Relaxed structures from a DFT study of these cases:
- an O vacancy with added H near the interface of SiO2 on the polar faces of GaN
- an O vacancy near the interface of SiO2 on the polar faces of GaN

They can include metastable forms and reference structures, such as a clean host or a free molecule. Learned potentials proposed many of the starting structures, and made any amorphous part.

A periodic cell (Ga79H7N75O72Si33, charge +3), relaxed in r2SCAN:
266
Lattice="11.4786 0 0 -0.4415 11.4701 0 0.483 -0.349 25.1699" pbc="T T T"
N 2.332 8.833 0.343
N 8.504 7.135 0.457
N 3.235 5.775 0.644
N 5.524 8.067 0.576
N 4.582 11.136 0.598
N 9.427 4.179 0.714
N 6.282 4.91 0.676
N 0.13 6.512 0.672
N 1.902 0.499 0.784
N 10.316 1.192 0.847
N 1.036 3.493 0.813
N 10.729 9.585 0.784
N 7.738 10.366 0.829
N 7.215 1.941 0.871
N 4.14 2.739 0.955
Ga 4.111 9.35 1.19
Ga 5.06 6.263 1.312
Ga 1.857 7.101 1.276
Ga 10.279 7.757 1.272
Ga 1.038 10.133 1.316
Ga 6.77 0.134 1.411
Ga 3.712 0.903 1.398
Ga 11.165 4.768 1.384
Ga 8.06 5.414 1.355
Ga 7.307 8.544 1.363
Ga 0.557 1.718 1.486
Ga 8.997 2.42 1.461
Ga 5.906 3.203 1.509
Ga 2.778 3.972 1.466
Ga 9.472 10.906 1.492
N 5.007 6.276 3.234
N 1.915 7.06 3.212
N 10.268 7.784 3.227
N 4.116 9.316 3.162
N 1.045 10.084 3.243
N 6.767 0.13 3.335
N 3.69 0.9 3.328
N 11.169 4.74 3.308
N 8.076 5.495 3.272
N 7.229 8.537 3.272
N 0.595 1.691 3.388
N 8.971 2.442 3.381
N 5.889 3.211 3.404
N 2.785 3.997 3.355
N 9.439 10.857 3.395
Ga 3.241 5.792 3.946
Ga 0.137 6.534 3.93
Ga 5.438 8.058 3.923
Ga 2.372 8.831 3.928
Ga 1.919 0.392 3.984
Ga 10.308 1.175 4.048
Ga 7.206 1.916 4.027
Ga 4.11 2.693 4.019
Ga 1.013 3.482 4.014
Ga 9.403 4.236 3.995
Ga 6.32 5.009 3.996
Ga 8.536 7.266 3.975
Ga 10.76 9.553 3.958
Ga 7.66 10.33 3.991
Ga 4.56 11.082 3.97
N 1.906 0.386 5.911
N 7.187 1.922 5.94
N 4.093 2.699 5.942
N 1.013 3.466 5.923
N 9.389 4.247 5.917
N 6.315 5.011 5.917
N 3.248 5.772 5.871
N 0.145 6.526 5.87
N 8.525 7.277 5.904
N 5.443 8.053 5.87
N 2.367 8.834 5.867
N 10.766 9.56 5.889
N 7.652 10.327 5.92
N 4.559 11.09 5.907
N 10.303 1.167 5.968
Ga 1.925 7.045 6.518
Ga 6.769 0.132 6.584
Ga 3.665 0.895 6.57
Ga 0.61 1.677 6.594
Ga 8.954 2.453 6.564
Ga 5.873 3.222 6.579
Ga 2.766 4.002 6.571
Ga 11.165 4.734 6.559
Ga 8.067 5.509 6.616
Ga 4.999 6.279 6.59
Ga 10.291 7.796 6.561
Ga 7.203 8.55 6.588
Ga 4.128 9.312 6.582
Ga 1.032 10.084 6.593
Ga 9.433 10.821 6.569
N 1.941 7.044 8.432
N 6.776 0.135 8.522
N 3.654 0.899 8.503
N 0.621 1.667 8.531
N 8.934 2.451 8.475
N 5.857 3.228 8.507
N 2.73 4.011 8.496
N 11.153 4.713 8.485
N 5.001 6.272 8.534
N 10.278 7.795 8.494
N 7.209 8.553 8.534
N 4.14 9.311 8.535
N 9.449 10.808 8.499
N 8.043 5.503 8.562
N 1.03 10.088 8.552
Ga 10.282 1.17 9.042
Ga 0.173 6.519 9.028
Ga 4.06 2.726 9.078
Ga 4.556 11.127 9.139
Ga 7.175 1.943 9.151
Ga 0.988 3.459 9.215
Ga 9.384 4.217 9.16
Ga 3.227 5.772 9.195
Ga 8.525 7.279 9.216
Ga 5.471 8.026 9.226
Ga 2.351 8.793 9.16
Ga 10.76 9.539 9.23
Ga 7.687 10.338 9.185
Ga 1.921 0.393 9.252
Ga 6.272 4.984 9.265
N 10.243 1.18 10.91
N 0.232 6.517 10.889
N 3.993 2.755 10.953
N 7.132 1.95 11.088
N 9.363 4.202 11.093
N 3.236 5.764 11.109
N 2.388 8.795 11.1
N 7.749 10.361 11.123
N 4.543 11.148 11.106
N 0.908 3.428 11.226
N 8.52 7.262 11.178
N 5.493 8.047 11.232
N 1.937 0.4 11.297
N 6.218 4.955 11.268
N 10.797 9.481 11.251
Ga 4.141 9.342 11.507
Ga 11.112 4.842 11.64
Ga 6.807 0.154 11.716
Ga 0.441 1.567 11.732
Ga 8.927 2.408 11.689
Ga 5.726 3.113 11.736
Ga 10.355 7.589 11.699
Ga 9.545 10.901 11.7
Ga 3.76 1.043 11.756
Ga 2.729 3.997 11.804
Ga 8.02 5.448 11.792
Ga 1.906 6.996 11.806
Ga 7.282 8.607 11.893
Ga 1.1 10.025 11.927
Ga 4.914 6.27 11.989
O 10.618 6.051 13.085
O 10.951 0.312 13.206
O 4.899 2.01 13.199
H 2.764 3.938 13.325
H 1.7 6.921 13.314
O 8.905 1.949 13.441
O 6.182 11.241 13.441
O 8.159 5.332 13.585
O 7.435 8.898 13.686
O 1.44 9.714 13.668
O 4.765 6.43 13.809
Si 9.802 0.899 14.272
Si 9.587 5.574 14.271
Si 7.073 10.309 14.404
Si 4.948 2.383 14.807
O 8.482 11.089 14.767
O 6.023 3.617 14.893
O 3.54 10.595 14.928
O 10.104 4.218 14.957
O 3.074 8.038 15.035
Si 2.348 9.478 14.961
Si 3.892 6.649 15.155
O 3.477 2.837 15.298
O 2.809 5.428 15.307
O 9.613 6.788 15.346
O 10.542 1.651 15.495
O 5.426 1.155 15.736
O 0.947 3.467 15.656
O 6.092 10.18 15.705
Si 10.861 3.181 15.934
Si 2.469 3.96 15.885
Si 4.734 11.031 15.939
O 7.337 5.807 16.088
Si 6.743 4.277 16.191
O 1.48 9.674 16.307
Si 8.484 6.914 16.48
O 4.74 6.723 16.585
O 7.875 3.257 16.722
O 8.138 8.492 16.683
O 10.415 9.912 16.863
O 5.597 4.38 17.343
O 10.328 3.338 17.482
O 2.62 4.022 17.475
Si 0.413 9.615 17.478
Si 8.945 9.642 17.496
O 4.223 10.749 17.462
O 7.999 10.938 17.711
Si 5.211 5.862 17.895
O 9.053 6.478 17.94
Si 8.8 3.175 18.055
O 0.444 8.15 18.211
O 0.821 10.749 18.593
O 8.547 1.793 18.849
O 6.526 6.36 18.775
Si 2.645 4.802 18.859
O 3.981 5.725 18.947
Si 4.818 -0.176 18.961
Si 7.933 0.315 19.004
O 9.331 9.199 19.03
O 8.333 4.322 19.123
O 1.335 5.74 19.081
Si 8.074 5.922 19.103
O 6.336 0.303 19.193
O 3.872 1.121 19.199
Si 0.901 7.243 19.457
O 2.668 3.595 19.925
O 3.958 10.047 19.999
Si 1.106 -0.229 20.125
O 2.247 7.925 20.094
Si 3.04 2.066 20.222
O 1.636 1.264 20.439
Si 9.337 10.099 20.378
O 8.054 11.069 20.365
O 8.559 6.543 20.538
O 11.195 7.177 20.597
O 10.612 11.074 20.584
Si 2.773 9.271 20.756
O 1.552 10.248 21.077
Si 9.738 7.382 21.257
O 4.006 2.276 21.519
O 9.346 8.932 21.502
O 5.252 0.126 22.435
O 3.233 8.659 22.361
H 4.259 8.703 22.642
Si 4.782 1.632 22.739
O 9.789 6.838 22.848
O 5.949 2.547 23.444
O 4.989 5.052 23.352
O 2.33 5.472 23.366
O 5.372 8.866 23.363
O 7.054 6.491 23.534
O 0.956 7.867 23.503
O 9.743 2.271 23.603
O 11.188 4.58 23.56
O 1.048 1.138 23.669
O 8.56 4.67 23.708
O 2.01 10.347 23.712
O 7.674 -0.237 23.802
O 7.898 8.667 23.837
Si 2.229 8.767 23.792
O 9.802 10.608 23.753
Ga 5.489 10.755 23.842
O 3.607 1.367 23.895
Ga 6.55 4.218 23.941
Ga 0.652 6.091 23.891
Si 8.674 6.383 23.904
Ga 10.79 0.851 24.055
Si 9.94 3.76 24.108
Si 3.663 5.285 24.118
Si 6.459 7.923 24.064
Si 2.346 0.406 24.211
Si 8.347 10.188 24.239
H 11.123 9.32 24.937
H 7.692 1.561 25.017
H 1.493 3.074 24.962
H 4.657 2.368 25.111

A periodic cell (Ga79H7N75O72Si33, charge +1), relaxed in r2SCAN:
266
Lattice="11.4786 0 0 -0.4415 11.4701 0 0.483 -0.349 25.1699" pbc="T T T"
N 8.56 7.13 0.486
N 2.326 8.794 0.533
N 5.514 7.982 0.629
N 4.57 11.084 0.621
N 9.527 4.152 0.729
N 6.282 4.926 0.664
N 1.917 0.414 0.778
N 10.34 1.13 0.815
N 7.247 1.914 0.833
N 1.066 3.447 0.84
N 3.214 5.767 0.787
N 0.154 6.538 0.777
N 7.719 10.294 0.824
N 10.737 9.559 0.851
N 4.148 2.697 0.971
Ga 4.112 9.29 1.217
Ga 8.097 5.376 1.294
Ga 7.268 8.483 1.319
Ga 6.767 0.092 1.351
Ga 3.718 0.861 1.393
Ga 0.592 1.662 1.437
Ga 9.045 2.393 1.406
Ga 5.925 3.19 1.44
Ga 11.236 4.761 1.408
Ga 4.996 6.239 1.374
Ga 1.915 7.068 1.378
Ga 10.287 7.749 1.354
Ga 1.065 10.064 1.361
Ga 2.812 3.996 1.453
Ga 9.452 10.856 1.457
N 8.095 5.461 3.249
N 4.132 9.284 3.215
N 6.776 0.106 3.31
N 3.698 0.871 3.341
N 11.197 4.72 3.344
N 5.022 6.24 3.311
N 1.918 7.034 3.332
N 10.273 7.761 3.302
N 7.232 8.501 3.272
N 1.049 10.06 3.303
N 0.606 1.658 3.368
N 8.991 2.414 3.35
N 5.909 3.183 3.368
N 2.802 3.959 3.381
N 9.437 10.829 3.387
Ga 5.453 8.028 3.936
Ga 1.926 0.369 3.979
Ga 10.318 1.146 4.012
Ga 7.221 1.888 3.979
Ga 4.129 2.668 3.992
Ga 1.037 3.444 4.002
Ga 9.42 4.209 3.964
Ga 6.343 4.972 3.977
Ga 3.25 5.752 3.973
Ga 0.148 6.511 3.97
Ga 8.529 7.233 3.968
Ga 2.384 8.809 3.963
Ga 10.761 9.54 3.97
Ga 7.66 10.296 3.957
Ga 4.575 11.055 3.954
N 1.913 0.369 5.923
N 7.199 1.899 5.918
N 4.111 2.676 5.94
N 1.021 3.438 5.93
N 9.398 4.222 5.909
N 6.331 4.98 5.919
N 3.257 5.744 5.912
N 0.147 6.503 5.92
N 8.526 7.25 5.917
N 5.452 8.03 5.9
N 2.375 8.816 5.915
N 10.767 9.543 5.913
N 7.657 10.303 5.912
N 4.57 11.07 5.913
N 10.31 1.145 5.956
Ga 8.962 2.43 6.537
Ga 1.934 7.021 6.528
Ga 6.779 0.113 6.559
Ga 3.676 0.876 6.551
Ga 0.613 1.655 6.581
Ga 5.886 3.196 6.558
Ga 2.777 3.972 6.561
Ga 11.171 4.706 6.551
Ga 8.077 5.481 6.605
Ga 5.013 6.25 6.584
Ga 10.289 7.775 6.561
Ga 7.21 8.53 6.58
Ga 4.14 9.294 6.584
Ga 1.037 10.067 6.591
Ga 9.432 10.805 6.552
N 6.783 0.12 8.515
N 3.659 0.882 8.501
N 0.622 1.651 8.534
N 8.939 2.434 8.465
N 5.864 3.211 8.502
N 2.735 3.991 8.5
N 11.156 4.694 8.491
N 5.01 6.253 8.543
N 1.947 7.026 8.452
N 10.279 7.779 8.506
N 7.216 8.538 8.541
N 9.449 10.796 8.498
N 8.05 5.484 8.566
N 4.147 9.295 8.551
N 1.032 10.074 8.563
Ga 10.283 1.155 9.03
Ga 0.176 6.501 9.022
Ga 7.181 1.927 9.133
Ga 4.067 2.708 9.063
Ga 4.563 11.114 9.123
Ga 1.925 0.378 9.234
Ga 0.994 3.443 9.2
Ga 9.388 4.198 9.151
Ga 3.235 5.753 9.191
Ga 8.528 7.263 9.209
Ga 5.478 8.008 9.217
Ga 2.354 8.777 9.154
Ga 10.759 9.527 9.219
Ga 7.689 10.324 9.173
Ga 6.279 4.966 9.255
N 10.245 1.169 10.909
N 3.996 2.742 10.944
N 0.233 6.505 10.89
N 7.135 1.939 11.078
N 9.363 4.189 11.094
N 3.24 5.752 11.113
N 2.389 8.784 11.102
N 7.75 10.352 11.12
N 4.544 11.139 11.099
N 0.91 3.421 11.224
N 8.519 7.251 11.182
N 5.496 8.036 11.234
N 10.796 9.471 11.248
N 1.938 0.39 11.297
N 6.217 4.946 11.274
Ga 4.144 9.331 11.488
Ga 11.111 4.833 11.634
Ga 6.807 0.143 11.7
Ga 3.76 1.031 11.738
Ga 0.448 1.564 11.703
Ga 8.927 2.396 11.681
Ga 5.729 3.104 11.723
Ga 10.355 7.584 11.686
Ga 9.544 10.889 11.696
Ga 2.734 3.985 11.795
Ga 8.021 5.437 11.787
Ga 1.908 6.985 11.802
Ga 7.282 8.599 11.887
Ga 1.097 10.013 11.915
Ga 4.914 6.266 11.991
O 10.616 6.045 13.087
O 10.919 0.279 13.216
O 4.899 2.025 13.198
H 2.764 3.919 13.317
H 1.707 6.914 13.312
O 8.896 1.949 13.439
O 6.169 11.247 13.429
O 8.154 5.33 13.585
O 7.423 8.904 13.683
O 1.416 9.696 13.66
O 4.744 6.473 13.816
Si 9.782 0.891 14.271
Si 9.581 5.578 14.268
Si 7.045 10.312 14.398
Si 4.942 2.4 14.801
O 8.441 11.102 14.788
O 6.006 3.641 14.9
O 3.507 10.615 14.913
O 10.102 4.223 14.957
Si 2.314 9.496 14.964
O 3.042 8.057 15.084
Si 3.87 6.668 15.165
O 3.472 2.849 15.302
O 2.791 5.439 15.285
O 9.596 6.792 15.344
O 10.532 1.652 15.486
O 5.423 1.165 15.719
O 0.943 3.464 15.656
O 6.046 10.174 15.685
Si 10.854 3.18 15.928
Si 2.461 3.974 15.88
Si 4.702 11.046 15.928
O 7.311 5.834 16.083
Si 6.73 4.301 16.194
O 1.428 9.738 16.289
Si 8.464 6.934 16.477
O 4.714 6.719 16.601
O 7.874 3.287 16.707
O 8.111 8.512 16.661
O 10.351 9.985 16.818
O 5.594 4.391 17.357
Si 0.337 9.634 17.442
O 4.183 10.787 17.444
O 10.323 3.343 17.474
O 2.619 4.065 17.465
Si 8.893 9.688 17.47
O 7.916 10.962 17.679
Si 5.196 5.867 17.918
O 9.028 6.501 17.936
Si 8.792 3.192 18.045
O 0.31 8.119 18.061
O 0.742 10.702 18.614
O 8.534 1.807 18.822
O 6.516 6.367 18.792
Si 4.755 -0.102 18.94
Si 2.607 4.835 18.858
Si 7.871 0.347 18.98
O 3.967 5.728 18.97
O 1.308 5.796 19.035
O 9.288 9.25 18.995
O 6.276 0.396 19.144
O 3.796 1.194 19.131
O 8.33 4.337 19.11
Si 8.074 5.939 19.118
Si 0.844 7.309 19.351
O 2.179 8.087 19.844
O 2.575 3.625 19.912
O 3.911 10.147 19.984
Si 1.042 -0.231 20.141
Si 2.951 2.087 20.201
O 7.978 11.086 20.331
O 1.541 1.287 20.36
Si 9.266 10.121 20.367
O 8.589 6.537 20.543
O 11.182 7.278 20.53
O 10.542 11.087 20.588
Si 2.73 9.312 20.711
O 1.52 10.294 21.098
Si 9.747 7.421 21.264
O 3.889 2.25 21.497
O 9.248 8.943 21.465
O 3.201 8.537 22.139
O 5.363 0.325 22.507
H 4.194 8.589 22.459
Si 4.7 1.76 22.776
O 9.898 6.92 22.843
O 5.739 2.917 23.351
O 5.234 8.758 23.394
O 1.087 0.552 23.532
O 7.232 6.298 23.47
O 10.127 2.314 23.561
O 0.772 8.199 23.639
O 8.911 4.723 23.738
O 11.524 4.661 23.66
O 2.58 6.67 23.746
O 9.667 10.502 23.732
O 5.056 6.109 23.76
Si 2.368 8.492 23.84
O 2.62 10.165 23.794
Ga 5.358 10.644 23.818
O 7.125 11.082 23.818
O 3.547 1.359 23.905
Ga 6.299 4.566 23.937
Si 8.818 6.383 23.921
O 7.714 8.479 23.869
Ga 10.837 0.688 24.023
Ga 0.67 6.352 23.996
Si 6.189 7.571 24.018
Si 10.22 3.806 24.113
Si 3.566 5.329 24.087
Si 2.473 0.161 24.184
Si 8.225 10.007 24.214
H 7.718 1.538 24.979
H 1.597 3.126 24.986
H 11.212 9.211 24.992
H 4.593 2.377 25.128

A periodic cell (Ga79H7N75O72Si33, charge +2, net moment 1 μB), relaxed in r2SCAN:
266
Lattice="11.4786 0 0 -0.4415 11.4701 0 0.483 -0.349 25.1699" pbc="T T T"
N 8.531 7.14 0.468
N 1.928 0.46 0.742
N 9.466 4.193 0.719
N 6.3 4.897 0.712
N 3.271 5.801 0.703
N 0.193 6.564 0.691
N 5.568 8.056 0.701
N 4.597 11.121 0.659
N 10.343 1.187 0.838
N 1.069 3.495 0.799
N 2.422 8.832 0.827
N 10.766 9.585 0.806
N 7.759 10.35 0.846
N 7.248 1.939 0.875
N 4.158 2.716 0.954
Ga 8.077 5.414 1.348
Ga 10.308 7.758 1.288
Ga 6.788 0.132 1.401
Ga 3.731 0.887 1.404
Ga 0.602 1.714 1.446
Ga 9.029 2.431 1.445
Ga 2.83 4.02 1.412
Ga 11.211 4.792 1.357
Ga 5.061 6.254 1.36
Ga 1.928 7.045 1.408
Ga 7.338 8.527 1.387
Ga 4.215 9.352 1.361
Ga 1.071 10.117 1.369
Ga 5.922 3.189 1.514
Ga 9.493 10.899 1.481
N 6.796 0.132 3.347
N 3.708 0.894 3.348
N 2.816 3.992 3.344
N 11.2 4.746 3.302
N 8.105 5.494 3.283
N 5.039 6.271 3.299
N 1.938 7.041 3.335
N 10.298 7.783 3.255
N 7.266 8.535 3.312
N 4.175 9.32 3.307
N 1.061 10.092 3.306
N 0.625 1.69 3.366
N 9.001 2.443 3.376
N 5.912 3.201 3.419
N 9.464 10.857 3.398
Ga 1.938 0.396 3.998
Ga 10.339 1.176 4.029
Ga 7.236 1.913 4.021
Ga 4.125 2.692 4.011
Ga 1.048 3.483 3.989
Ga 9.436 4.237 3.981
Ga 6.35 5 4.004
Ga 3.274 5.769 3.983
Ga 0.159 6.527 3.963
Ga 8.566 7.26 3.988
Ga 5.486 8.044 3.98
Ga 2.398 8.832 3.975
Ga 10.781 9.556 3.975
Ga 7.686 10.331 3.994
Ga 4.595 11.097 4.008
N 1.923 0.389 5.933
N 7.214 1.92 5.947
N 1.033 3.463 5.917
N 9.414 4.242 5.918
N 6.342 5.002 5.936
N 3.274 5.763 5.914
N 0.161 6.521 5.91
N 8.547 7.271 5.928
N 5.473 8.044 5.928
N 2.386 8.834 5.92
N 10.782 9.557 5.915
N 7.675 10.325 5.937
N 4.583 11.097 5.95
N 10.327 1.165 5.965
N 4.114 2.697 5.951
Ga 1.946 7.039 6.536
Ga 6.796 0.133 6.591
Ga 3.683 0.898 6.576
Ga 0.627 1.68 6.592
Ga 8.979 2.451 6.556
Ga 5.894 3.216 6.575
Ga 2.784 3.995 6.572
Ga 11.186 4.727 6.561
Ga 8.092 5.5 6.619
Ga 5.026 6.268 6.609
Ga 10.309 7.792 6.575
Ga 7.231 8.548 6.604
Ga 4.152 9.31 6.601
Ga 1.049 10.084 6.605
Ga 9.453 10.824 6.57
N 6.796 0.132 8.535
N 3.666 0.897 8.516
N 0.634 1.667 8.542
N 8.953 2.447 8.478
N 5.873 3.224 8.514
N 2.742 4.009 8.505
N 11.168 4.709 8.497
N 1.956 7.041 8.458
N 10.293 7.791 8.514
N 9.464 10.81 8.51
N 8.061 5.495 8.575
N 5.019 6.266 8.559
N 7.228 8.55 8.558
N 4.156 9.306 8.564
N 1.044 10.086 8.573
Ga 10.296 1.169 9.046
Ga 0.188 6.515 9.036
Ga 7.192 1.94 9.145
Ga 4.073 2.725 9.07
Ga 4.572 11.126 9.134
Ga 1.933 0.39 9.249
Ga 1.004 3.459 9.212
Ga 9.4 4.21 9.163
Ga 3.243 5.767 9.203
Ga 8.542 7.272 9.219
Ga 5.487 8.019 9.236
Ga 2.365 8.79 9.174
Ga 10.771 9.537 9.232
Ga 7.704 10.336 9.188
Ga 6.288 4.979 9.268
N 10.256 1.178 10.923
N 3.998 2.755 10.945
N 0.24 6.514 10.902
N 7.142 1.946 11.088
N 9.373 4.192 11.104
N 3.246 5.762 11.121
N 2.397 8.794 11.126
N 7.759 10.357 11.131
N 4.551 11.148 11.101
N 0.92 3.432 11.233
N 8.53 7.25 11.185
N 1.943 0.393 11.315
N 6.222 4.955 11.282
N 5.499 8.039 11.254
N 10.8 9.477 11.251
Ga 4.155 9.345 11.508
Ga 11.119 4.841 11.645
Ga 6.813 0.149 11.706
Ga 3.766 1.04 11.738
Ga 0.459 1.576 11.71
Ga 8.933 2.4 11.696
Ga 5.733 3.111 11.716
Ga 10.362 7.591 11.698
Ga 9.552 10.894 11.706
Ga 2.742 3.995 11.804
Ga 8.027 5.44 11.792
Ga 1.914 6.99 11.816
Ga 7.293 8.597 11.882
Ga 1.094 10.015 11.934
Ga 4.915 6.267 12.013
O 10.615 6.047 13.097
O 10.912 0.266 13.232
O 4.898 2.002 13.173
H 2.783 3.931 13.326
H 1.707 6.886 13.322
O 8.869 1.912 13.444
O 6.159 11.183 13.42
O 8.152 5.31 13.588
O 7.452 8.858 13.682
O 1.332 9.643 13.687
O 4.709 6.421 13.845
Si 9.763 0.864 14.278
Si 9.58 5.557 14.267
Si 7.054 10.262 14.387
Si 4.933 2.379 14.769
O 3.493 10.556 14.82
O 8.433 11.066 14.792
O 5.983 3.63 14.865
O 10.106 4.195 14.936
Si 2.287 9.449 14.949
O 2.997 8.006 15.085
Si 3.824 6.618 15.186
O 3.459 2.795 15.286
O 2.758 5.38 15.342
O 9.581 6.754 15.36
O 10.487 1.621 15.511
O 0.923 3.398 15.647
O 5.433 1.126 15.65
O 6.034 10.116 15.659
Si 4.696 11.009 15.819
Si 10.83 3.15 15.924
Si 2.439 3.896 15.892
O 7.241 5.852 16.055
Si 6.692 4.307 16.158
O 1.457 9.7 16.32
Si 8.418 6.923 16.453
O 4.634 6.688 16.643
O 8.12 8.514 16.631
O 7.855 3.314 16.674
O 10.374 9.996 16.818
O 5.547 4.349 17.318
O 4.137 10.784 17.326
Si 0.329 9.531 17.424
Si 8.901 9.684 17.437
O 10.295 3.34 17.469
O 2.579 3.907 17.486
O 7.929 10.956 17.644
Si 5.111 5.792 17.927
O 8.94 6.483 17.924
Si 8.756 3.195 18.02
O 0.193 7.985 17.958
O 0.787 10.499 18.698
Si 4.736 -0.082 18.793
O 8.486 1.802 18.785
O 6.419 6.312 18.799
Si 7.862 0.331 18.936
Si 2.534 4.681 18.875
O 3.831 1.24 19.02
O 1.21 5.632 19.013
O 3.886 5.586 18.983
O 9.298 9.253 18.97
O 6.263 0.317 19.086
O 8.28 4.317 19.103
Si 7.984 5.911 19.096
Si 0.747 7.16 19.235
O 2.162 7.951 19.52
O 3.764 10.173 19.794
O 2.474 3.472 19.951
Si 3.059 1.999 20.228
Si 0.601 11.086 20.184
Si 9.252 10.108 20.344
O 7.983 11.09 20.299
Si 2.805 9.084 20.411
O 1.799 0.977 20.544
O 8.499 6.547 20.5
O 11.135 7.221 20.477
O 10.545 11.074 20.61
O 1.38 9.873 21.134
Si 9.682 7.376 21.224
O 4.105 2.217 21.438
O 9.279 8.932 21.442
O 3.119 8.486 21.886
O 5.232 0.078 22.437
Si 4.827 1.601 22.736
Si 1.802 9.065 22.655
O 9.698 6.855 22.794
O 0.824 8.001 23.3
O 6.039 2.445 23.44
O 4.885 4.768 23.39
O 2.397 5.601 23.411
O 5.229 8.828 23.516
O 1.041 0.909 23.577
O 9.861 2.327 23.582
O 11.206 4.709 23.594
O 6.977 6.443 23.613
O 2.21 10.267 23.637
O 8.577 4.692 23.732
O 9.737 10.59 23.733
O 7.606 -0.302 23.838
O 3.588 1.377 23.842
Ga 5.409 10.639 23.844
Ga 0.769 6.19 23.901
Si 8.621 6.415 23.91
O 7.827 8.598 23.871
Ga 6.491 4.18 23.973
Ga 10.78 0.824 24.056
Si 9.984 3.826 24.107
Si 3.83 5.732 24.087
Si 6.325 7.877 24.134
Si 2.396 0.331 24.165
Si 8.294 10.131 24.246
H 1.561 3.13 24.945
H 7.688 1.557 25.021
H 2.952 8.471 24.979
H 11.198 9.297 24.956
H 4.673 2.357 25.108
